First-principles data

low-BaSi₂O₅, substitutional La impurity at the Ba site (La_Ba), at the defect's most favorable μ limit
functional: r2SCAN with HSE06 band edges
remark: further charges may be stable
formation energy at the VBM for charge state +1: -3.83 eV

magnesium titanium oxide (Mg₂Ti₃O₈) (P6₃mc, no. 186), native O interstitial (Oᵢ), at the defect's most favorable μ limit
functional: r2SCAN with HSE06 band edges
remark: further charges may be stable
formation energy at the VBM for charge state +4: -2.83 eV
formation energy at the VBM for charge state +3: -1.65 eV
formation energy at the VBM for charge state +2: -0.24 eV
formation energy at the VBM for charge state +1: 0.97 eV

orthorhombic CaZrO₃, Ca-on-Zr antisite defect (Ca_Zr), at the defect's most favorable μ limit
functional: r2SCAN with HSE06 band edges
remark: further charges may be stable
formation energy at the VBM for charge state +2: 1.89 eV

tetragonal scheelite BiVO₄, native vanadium interstitial, at the defect's most favorable μ limit
functional: r2SCAN with HSE06 band edges
remark: further charges may be stable
formation energy at the VBM for charge state +1: -0.20 eV

orthorhombic perovskite SrHfO₃ (Pnma, no. 62), substitutional Al impurity at the Hf site (Al_Hf), at the defect's most favorable μ limit
functional: r2SCAN with HSE06 band edges
formation energy at the VBM for charge state +2: 0.04 eV
formation energy at the VBM for charge state 0: 1.71 eV
formation energy at the VBM for charge state -1: 2.80 eV

yttrium scandium nitride (Y₂ScN₃) (P3̄m1, no. 164), Sc-on-Y antisite defect (Sc_Y), at the defect's most favorable μ limit
functional: r2SCAN with HSE06 band edges
formation energy at the VBM for charge state 0: 0.23 eV

Ba₂WO₃F₄ (Cc, no. 9), F-on-O antisite defect (F_O), 4a (0.06, 0.41, 0.18), allowed μi giving the lowest defect ΔHf
functional: r2SCAN with HSE06 band edges
formation energy at the VBM for charge state 0: 0.31 eV

Sn(IO₃)₄ (P1̄, no. 2), native Sn interstitial (Snᵢ), host decomposition products as atomic reservoirs
functional: r2SCAN+rVV10 with HSE06 band edges
remark: further charges may be stable
formation energy at the VBM for charge state +3: -0.67 eV
formation energy at the VBM for charge state +2: 0.96 eV

zinc indium gallium oxide (Zn₃InGaO₆) (R3m, no. 160), In-on-Zn antisite defect (In_Zn), 3a (0, 0, 0.52), allowed μi giving the lowest defect ΔHf
functional: r2SCAN with HSE06 band edges
remark: further charges may be stable
formation energy at the VBM for charge state 0: 0.31 eV

SnGe7Te8 (R3m), Gd on Sn's site, in the growth that favours it most
functional: r2SCAN+rVV10 with HSE06 band edges
remark: further charges may be stable
formation energy at the VBM for charge state +1: 0.82 eV
formation energy at the VBM for charge state 0: 1.38 eV

BaTi5O11 (P21/c), C on O's site, site 4e at 0.21 0.57 0.67, in the growth that favours it most
functional: r2SCAN with HSE06 band edges
remark: further charges may be stable
formation energy at the VBM for charge state +2: -2.26 eV
formation energy at the VBM for charge state +1: 1.01 eV

K6Si2O7 (P21/c), C on O's site, site 2a at 0 0 0, in the growth that favours it most
functional: r2SCAN with HSE06 band edges
formation energy at the VBM for charge state +1: 1.44 eV